Computed values

| Crystal | Case | Theory | Remark | Result |
|---|---|---|---|---|
| methylated amorphous SiO2 (a model of SiOCH), with 2.8 Si-CH3 and 1.4 OH per nm², carrying the product of O-H* + RuCp2 → O-Ru(C5H5)* + CpH | reaction Ru(C5H5)* + H2 → RuH* + CpH, 1.45 nm² cell | HSE06-D3(BJ)//r2SCAN+rVV10 | not checked against measurements; a lower path may exist; a spin crossing wasn't calculated; its electronic state is in doubt; one patch of a glass that a learned potential made; the slab may have a lower form | activation barrier from the adsorbed state 1.57 eV; apparent barrier (transition state vs. separated reactants) 1.06 eV |
| H interstitial close to the Si(110)/SiO2 interface | 2.2 Å into the Si from interface 1, bonded to 2 Si at charge +1, bonded to 1 Si at charge -1 | HSE | one site in one model; this method missed its lab check | isotropic part of the 29Si hyperfine tensor at the atom with the largest spin, charge state 0 -116.7 MHz |
| step in which adsorbed CH3C(C)C(C)CH and adsorbed O react to give adsorbed CH2C(C)C(C)CH and adsorbed OH on Ru(10-11) | - | harmonic transition-state theory on RPBE//rev-vdW-DF2 | the barrier may be too low, as DFT didn't follow the whole path | log10(k_f/s⁻¹) at 200 °C, per site at unit coverages -0.6; log10(k_f/s⁻¹) at 300 °C, per site at unit coverages 1.7; log10(k_f/s⁻¹) at 400 °C, per site at unit coverages 3.3; base-10 logarithm of the per-site reverse rate constant in s⁻¹ at 300 °C and unit coverages 6.7 |
| N segregated at the Σ9 (114)[1-10] symmetric tilt grain boundary in bcc Mo | one solute atom per 0.84 nm² | RPBE | the same calculation in r2SCAN missed its lab check | E_seg at the most stable segregation site, relative to an interstitial site in bulk Mo (negative if bound) -2.02 eV |